1. GeO2 (amorphous), one H2 molecule, min.-energy site, 1 cell, d(center–nearest atom) = 2.72 Å in pristine glass, min. contact d(H···O) = 2.52 Å: r2SCAN on r2SCAN+rVV10 geometries (remark: not checked against measurements; a learned potential made the glass) solution energy (from the free gas, negative if bound) -0.06 eV
2. amorphous In-Ga oxide (In:Ga = 3:1), Ga atom (bonded to 4 O; 3.69 Å from the defect) at interstitial H (charge -1; as H on metal; nearest metals In at 1.7 Å, In at 2.1 Å, In at 2.9 Å, Ga at 3.0 Å and In at 3.6 Å): r2SCAN (remark: not checked against measurements; a learned potential made the glass; usually not the lowest form at this charge; includes a lasting rearrangement of the glass; without the cell's charged background, about 0.2 eV higher per unit of positive charge; with the core hole its sign may differ) initial-state Ga 1s binding-energy shift (relative to its element's mean in the defect-free film) -0.11 eV, initial-state Ga 1s binding-energy shift (relative to the same atom without the defect) 0.07 eV
3. gas-phase ligand exchange Mo((CH3)3CN)2Cl2 + Al(CH3)3 → Mo((CH3)3CN)2(CH3)Cl + Al(CH3)2Cl: PBE0-D3(BJ)//ωB97X-D3(BJ) (remark: not checked against measurements) reaction enthalpy at 298 K -33.6 kJ/mol
4. SiH3CH3* → SiH2CH3* + H* on Si-terminated PtSi(011) (b < a < c) with 5.1 F nm⁻² preadsorbed, slab cell with a surface area of 1.58 nm²: harmonic transition-state theory on r2SCAN+rVV10//rev-vdW-DF2 (remark: the same calculation in rev-vdW-DF2 missed its lab check on clean surfaces' barriers; it may split as it lands) log10 of the forward rate constant in s⁻¹ (200 °C) 8.1, log10 of the forward rate constant in s⁻¹ (300 °C) 8.8, log10 of the forward rate constant in s⁻¹ (400 °C) 9.3
5. reaction MoBr4* + Si* -> MoBr3* + SiBr* on silicon-terminated Mo3Si(110) precovered with 17.7 Si/nm², slab cell with a surface area of 1.35 nm²: harmonic transition-state theory on RPBE//rev-vdW-DF2 (remark: the surface itself rearranges; an adsorbed state may be short-lived; the barrier may be too high, as the path starts above the reactants' lowest state; the search may have missed a lower arrangement of the layer; a lower path, on which other bonds change too, may exist; the barrier may be too low, as DFT didn't follow the whole path; DFT didn't follow the whole path) log10 of the backward rate constant in s⁻¹ (300 °C, per site at unit coverages) -13.1
6. Ti(CH3)Cl3(g) + 2 SiH4(g) = TiSi2(s) + 2 H2(g) + CH4(g) + 3 HCl(g): r2SCAN+rVV10//rev-vdW-DF2 (remark: this method missed its lab check, putting depositions too far uphill) electronic reaction energy 1.12 eV, reaction free energy with each gas at 1 bar (200 °C) -0.36 eV, reaction free energy with each gas at 1 bar (300 °C) -0.66 eV, reaction free energy with each gas at 1 bar (400 °C) -0.97 eV
7. MgAl2O4 (amorphous), reaction Al-O + HF → Al-F + H-O of one molecule with one Al-O bond, attack on Al with 5 O ligands, at one bond of length 1.84 Å selected for a low TS, leaving O attached to 2 Al and 1 Mg at 94° and 141° relative to the bond: PBE0-D3(BJ) on r2SCAN+rVV10 geometries (remark: barely checked against measurements; a learned potential made the glass; probably about 0.2 eV too low, to judge by coupled cluster on molecules; the search is unsure in glasses with a metal; the attacked bond doesn't fully break) transition-state energy (relative to the free gas and the empty glass) -0.17 eV, activation barrier (from the molecule's lowest state beside the bond) 0.27 eV
8. ferroelectric orthorhombic HfO2, Ta–Sr defect pair (Ta_Hf–Sr_Hf), lowest-energy configuration for each charge state: r2SCAN (remark: the supercell may bias an open shell's anisotropy; not checked against measurements) lowest principal value of the elastic dipole (positive if it expands the crystal) (charge -2, Fermi level at the valence band top) 12.4 eV, middle principal value of the elastic dipole (positive if it expands the crystal) (charge -2, Fermi level at the valence band top) 20.6 eV, highest principal value of the elastic dipole (positive if it expands the crystal) (charge -2, Fermi level at the valence band top) 25.2 eV
9. clean θ-TaN(0001) slab terminated in Ta, ordered monolayer of the amine C8H19N (R-NH2 → RNH2*, R = octyl), 5.38 molecules/nm², 2 per cell: rev-vdW-DF2 (remark: this kind of calculation missed its lab check) monolayer thickness (from the uncoated surface's top atom to the molecules', not counting H) 11.6 Å
10. magnesium and molybdenum co-doped HfO2, monoclinic P21/c polymorph, 3.12% and 3.12% of cation sites respectively, stress-free, Hf30MgMoO64 SQS supercell, one configuration: r2SCAN (remark: not checked against measurements) energy relative to the polar Pca21 phase -59.0 meV per formula unit
11. substitutional H on an O site in amorphous indium aluminum oxide (In/Al = 2/1), Al–H–In bridge in charge state 0, Al–H 1.77 Å, H–In 1.87 Å, min. H···O separation 2.08 Å: r2SCAN (remark: a learned potential made the glass) Bader charge of H -0.58 e
12. amorphous In-Zn oxide (In:Zn = 1:2), Zn atom (bonded to 4 O at 1.90 to 2.07 Å), defect-free, quenched sample 5: LAK on r2SCAN geometries (remark: such values missed their lab check; a learned potential made the glass) quadrupole coupling C_Q of ⁶⁷Zn 22.8 MHz